First-principles data

According to rMS-RPBEl, a neutral Nb vacancy (next to 4 Nb and 4 W) in Nb2WMo (F-43m) (32-atom cell, from the pure elements) (remark: doubtful: it includes the strain energy of another functional's geometry) has a formation energy of 3.65 eV. According to r2SCAN, the (001) surface of Nb2B3 (Cmcm) (6.2 Å film) has a mean distance to the nearest neighbour of 2.017 Å, a distance between the film's outermost nuclei of 4.660 Å and a shortest distance between two atoms of 1.762 Å. According to r2SCAN+SOC, the (110) surface of B2 GdAl (Pm-3m) (5.1 Å film) (remark: doubtful: it includes the strain energy of another functional's geometry) has a surface energy of 0.98 J/m². At the PBEsol level, ThIrAl (No. 189) shows a density of states within about 0.2 eV of the Fermi level of 0.586 states/eV per atom. According to LDA, Ta2AlO6 (No. 136) (remark: doubtful: it includes the strain energy of another functional's geometry) has a formation energy of -3.21 eV per atom. At the HSE06 level, KRbSe2O8F2 (No. 1) shows a calculated band gap of 5.28 eV. According to LDA, a neutral Sc-on-In antisite (10-fold site) in Sc3Co2In4 (P-6) (27-atom cell, from the pure elements) (remark: doubtful: it includes the strain energy of another functional's geometry) has a formation energy of -0.05 eV. At the HSE06 level, the (110) surface of V3CoNi2 (No. 123) (t_film = 7.1 Å) shows a density of states within about 0.2 eV of the Fermi level of 0.694 states/eV per atom. According to r2SCAN, the (10-10) surface of SrIn5 (No. 191) (t_film = 13.4 Å) has a work function of 4.03 eV. At the HSE06 level, the (110) surface of Hf2NbCN2 (No. 107) (t_film = 4.5 Å) shows a work function of 2.35 eV. According to HSE06, the (100) surface of Pt3Si (No. 62) (t_film = 5.5 Å) (remark: doubtful: it includes the strain energy of another functional's geometry) has a surface energy of 1.84 J/m². According to HSE06, the (110) surface of LaPd2GeSb (No. 129) (t_film = 6.7 Å) has a density of states within about 0.2 eV of the Fermi level of 0.611 states/eV per atom. At the vdW-DF2 level, the (100) surface of Ca4Pd2N (No. 139) (t_film = 11.7 Å) (remark: doubtful: it includes the strain energy of another functional's geometry) shows a surface energy of 0.59 J/m². At the HISS+SOC level, the (001) surface of ScAgTe2 (No. 113) (t_film = 13.7 Å) shows a calculated band gap of 1.68 eV. At the PBEsol level, TaRh (No. 129) shows a lowest optical phonon at the zone centre (negative if imaginary) of 119.7 cm⁻¹. At the HSE12 level, the (100) surface of Mn4Co3Ni (I4/mmm) (8.0 Å film) shows a density of states within about 0.2 eV of the Fermi level of 0.231 states/eV per atom, a spin polarisation near the Fermi level of -11.61 % and a largest spin moment on one atom of 4.037 μB. At the LDA level, Na16Ba6N (Im-3m) shows a density of states within about 0.4 eV of the Fermi level of 0.769 states/eV per atom. At the HSEsol level, Nb12CuPb3 (No. 202) (remark: doubtful: it includes the strain energy of another functional's geometry) shows an energy of mixing from Nb3Cu and Nb3Pb in the Pm-3n structure of 42.73 meV/atom. At the MS1 level, a nickel-for-platinum substitution in Ta4Pt (No. 87) (1-in-5 replacement) shows a density of states within about 0.4 eV of the Fermi level of 0.793 states/eV per atom. At the B1WC level, P substituting for As in IrAs3 (Im-3) (1 in 24) shows a calculated widest gap near the Fermi level of 0.931 eV and a calculated gap between filled and empty levels of 0.931 eV. According to r2SCAN, a nickel-for-copper substitution (next to 3 Al, 3 Co, 1 Cu and 4 Hf) in Hf2CoCu3Al2 (No. 156) (1-in-12 replacement) has a lattice constant a of 4.126 Å, a lattice constant c of 7.977 Å, a mean distance from the doped site to its 11 nearest neighbours of 2.621 Å and a change in volume per atom of -0.272 %. At the r2SCAN+rVV10 level, CaF2-type cobalt disilicide shows a density of states within about 0.4 eV of the Fermi level of 0.337 states/eV per atom. According to HSE06, the (001) surface of Ca5Pt2 (No. 15) (t_film = 3.7 Å) has a work function of 2.76 eV. According to r2SCAN+rVV10, a rhenium-for-niobium substitution in 1T-niobium(IV) selenide (No. 164) (1-in-9 replacement) has a lattice constant a of 3.461 Å, a lattice constant c of 6.340 Å, a mean distance from the doped site to its 6 nearest neighbours of 2.594 Å and a change in volume per atom of -0.501 %.